Calculated properties

When monoclinic Bi4S5Te [C2/m] is calculated with revTPSS (remark: doubtful: it includes the strain energy of another functional's geometry), the formation enthalpy is -0.30 eV atom⁻¹.
When a neutral Te-site vacancy (VTe) in trigonal Zr2S2SeTe [P3m1] (24-atom supercell) is calculated with PBE+D3(BJ), the average outward displacement of the defect's nearest neighbors is 0.192 angstrom and the maximum change in position of a host atom is 0.357 angstrom.
When trigonal Bi3Sb3Te4Se2 [P3m1] is calculated with PBE+D3(BJ), the lattice parameter a is 4.294 angstrom and the c-axis length is 23.12 angstrom.
When a P substitutional on Te (PTe) in a sheet of WTe2 (substituted fraction x = 1/24) is calculated with GGA-PBE (remark: doubtful: the moment doesn't fit the electron count, so bands are partly filled on this k-mesh), the total spin moment ms of the cell is 0.847 μB and the maximum atom-resolved spin moment is 0.233 μB.
We ran GGA-PBE on L10 PdPt and found that its crystal density is 16.26 g/cm^3, its mean nearest-neighbour (NN) spacing is 2.791 angstrom, its mean bond length at the Pt site for 12-fold coordination is 2.792 angstrom and its mean bond length at the Pd site for 12-fold coordination is 2.792 angstrom.
We ran GGA-PBEsol on CdZn2Te2Se [P3m1] (remark: doubtful: it includes the strain energy of another functional's geometry) and found that its energy of mixing ΔE_mix (reference states: CdZn2Se3 and CdZn2Te3, both in space group P3m1) is 27.98 meV per atom.
We ran HSE06@PBE on a neutral In-on-Ga antisite (site 2 of 3) in In3Ga3Al2N8 [P3m1] (48-atom cell) and found that its calculated largest energy gap near the Fermi level is 1.493 eV and its calculated highest occupied to lowest unoccupied eigenvalue gap is 1.493 eV.
We ran LDA on triclinic In3GaAl2N6 [P1] and found that its calculated largest energy gap near the Fermi level is 0.927 eV and its calculated highest occupied to lowest unoccupied eigenvalue gap is 0.927 eV.